DFT-r2SCAN predicts that the Y$_{2}$RhNiAl (100) surface (Imm2, orthorhombic) (8.2 Å film) has a density of states within about 0.2 eV of the Fermi energy of 0.820 states/eV per atom.
DFT-HSE06 predicts that the YZr$_{3}$C$_{2}$S$_{2}$ (11$\bar{2}$0) surface (P3m1, trigonal) (8.6 Å film) has a density of states within about 0.2 eV of the Fermi energy of 0.307 states/eV per atom.
GAM predicts that the (11-20) surface of Ca4Ag2ZnGa (R-3m) (5.1 Å film) has a density of states within about 0.2 eV of the Fermi energy of 0.845 states/eV per atom.
BLYP predicts that the Nb$_{2}$VMo (110) surface (Fm$\bar{3}$m, cubic) (8.9 Å film) has a density of states within about 0.2 eV of the Fermi energy of 1.195 states/eV per atom.
DFT-HSE06 predicts that the (001) surface of Ti2Cr2C3 (C2/m) (4.8 Å film) has a density of states within about 0.2 eV of the Fermi energy of 0.358 states/eV per atom.
DFT-r2SCAN gives the LaGa$_{4}$Al (110) surface (Cmcm, orthorhombic) (8.6 Å film) (remark: doubtful) a density of states within about 0.2 eV of the Fermi energy of 0.245 states/eV per atom.
DFT-HSE06 gives Y$_{2}$Ni$_{3}$ (Cmce, orthorhombic) a density of states within about 0.2 eV of the Fermi energy of 0.482 states/eV per atom.
HISS predicts that the (010) surface of MgIn3Sn2 (Cmmm) (7.1 Å film) (remark: doubtful) has a density of states within about 0.2 eV of the Fermi energy of 0.472 states/eV per atom.
r2SCAN+rVV10 predicts that the Nb$_{4}$AlB (101) surface (P4/mcc, tetragonal) (7.7 Å film) has a density of states within about 0.2 eV of the Fermi energy of 0.706 states/eV per atom.
HISS predicts that the Ti$_{4}$Fe (100) surface (I4/m, tetragonal) (14.1 Å film) has a density of states within about 0.2 eV of the Fermi energy of 0.579 states/eV per atom.
DFT-r2SCAN gives the (100) surface of TiAl2 (Pmmn) (6.2 Å film) a density of states within about 0.2 eV of the Fermi energy of 0.735 states/eV per atom.
DFT-PBEsol predicts that the Nb$_{2}$RuCo$_{3}$ (10$\bar{1}$0) surface (P6$_{3}$/mmc, hexagonal) (8.2 Å film) has a density of states within about 0.2 eV of the Fermi energy of 1.328 states/eV per atom and a maximum local spin moment of 0.316 μB.
DFT-PBEsol predicts that the MnCo$_{5}$Zn$_{2}$ (100) surface (I4/mmm, tetragonal) (10.0 Å film) has a density of states within about 0.2 eV of the Fermi energy of 1.150 states/eV per atom, an electron spin polarization in an energy window around E$_{F}$ of -34.09 % and a maximum local spin moment of 3.180 μB.
DFT-HSE06 predicts that the (11-20) surface of IrRhCoNi (R3m) (3.9 Å film) has a density of states within about 0.2 eV of the Fermi energy of 0.349 states/eV per atom, an electron spin polarization in an energy window around E$_{F}$ of 4.74 % and a maximum local spin moment of 2.286 μB.
r2SCAN+SOC gives the (100) surface of Y8ZnAl2 (C2/m) (8.8 Å film) a density of states within about 0.2 eV of the Fermi energy of 0.978 states/eV per atom.
DFT-PBEsol gives Ca$_{2}$LaZn$_{2}$Ga$_{2}$ (R$\bar{3}$m, rhombohedral) a density of states within about 0.2 eV of the Fermi energy of 0.488 states/eV per atom, a G$_{VRH}$ of 26.94 GPa, an E$_{VRH}$ of 62.65 GPa, a C$_{11}$ of 108.8 GPa, a C$_{12}$ of 17.53 GPa and a C$_{13}$ of 20.29 GPa.
HSEsol+SOC gives the LaYPS (11$\bar{2}$0) surface (R3m, rhombohedral) (10.1 Å film) a density of states within about 0.2 eV of the Fermi energy of 0.323 states/eV per atom.
DFT-HSE06 predicts that Sn$_{2}$GeSi (P$\bar{3}$m1, trigonal) has a density of states within about 0.2 eV of the Fermi energy of 0.153 states/eV per atom.
DFT-PBEsol predicts that the PtNi$_{3}$ (100) surface (I4/mmm, tetragonal) (9.0 Å film) has a density of states within about 0.2 eV of the Fermi energy of 1.626 states/eV per atom, an electron spin polarization in an energy window around E$_{F}$ of -68.29 % and a maximum local spin moment of 0.792 μB.
DFT-PBEsol gives Ti$_{3}$Rh$_{2}$Pd (P4/mmm, tetragonal) a density of states within about 0.2 eV of the Fermi energy of 1.328 states/eV per atom.
BEEF-vdW gives the Ru$_{3}$CoNi$_{2}$ (010) surface (Cm, monoclinic) (5.2 Å film) a density of states within about 0.2 eV of the Fermi energy of 1.483 states/eV per atom, an electron spin polarization in an energy window around E$_{F}$ of 0.04 % and a maximum local spin moment of 1.592 μB.
DFT-PBEsol predicts that the BaMg$_{3}$ (0001) surface (P6$_{3}$/mmc, hexagonal) (10.7 Å film) has a density of states within about 0.2 eV of the Fermi energy of 1.025 states/eV per atom.
DFT-HSE06 predicts that the RuCo$_{2}$Ni (11$\bar{2}$0) surface (P$\bar{6}$m2, hexagonal) (6.4 Å film) (remark: doubtful: the cells may be in different spin or electronic states, so their differences needn't come from the stated change) has a density of states within about 0.2 eV of the Fermi energy of 0.282 states/eV per atom and an electron spin polarization in an energy window around E$_{F}$ of -3.70 %.
DFT-PBEsol gives a thin film exposing the (001) face of HfIn$_{2}$ (about 13 Å thick, with Zn for the outermost In) a density of states within about 0.2 eV of the Fermi energy of 0.549 states/eV per atom.
DFT-r2SCAN gives the YNbSi (100) surface (P4/nmm, tetragonal) (9.9 Å film) a density of states within about 0.2 eV of the Fermi energy of 0.963 states/eV per atom.
DFT-PBEsol predicts that a (001) film of WCr (about 12 Å thick, with Mo for the outermost W) has a density of states within about 0.2 eV of the Fermi energy of 0.930 states/eV per atom.
DFT-PBEsol gives the Mg$_{2}$LaAu$_{4}$Zn (10$\bar{1}$0) surface (R$\bar{3}$m, rhombohedral) (3.9 Å film) a density of states within about 0.2 eV of the Fermi energy of 0.472 states/eV per atom.
optB88-vdW predicts that the Pd$_{5}$Se$_{2}$ (001) surface (C2/c, monoclinic) (10.9 Å film) has a density of states within about 0.2 eV of the Fermi energy of 0.475 states/eV per atom.
WC gives the Pd$_{2}$AsTe (11$\bar{2}$0) surface (P$\bar{6}$m2, hexagonal) (7.9 Å film) a density of states within about 0.2 eV of the Fermi energy of 0.492 states/eV per atom.
N12 gives Sc2IrPt (P4/mmm) (remark: doubtful) a density of states within about 0.2 eV of the Fermi energy of 0.490 states/eV per atom.
r2SCAN+SOC predicts that the SrTl$_{3}$ (111) surface (Pm$\bar{3}$m, cubic) (16.9 Å film) (remark: doubtful: the cells may differ in a second way, such as a distortion that only some of them made, so their differences needn't come from the stated change) has a density of states within about 0.2 eV of the Fermi energy of 0.548 states/eV per atom.
DFT-r2SCAN predicts that the Pd$_{2}$Bi (110) surface (Cmc2$_{1}$, orthorhombic) (10.1 Å film) has a density of states within about 0.2 eV of the Fermi energy of 0.519 states/eV per atom.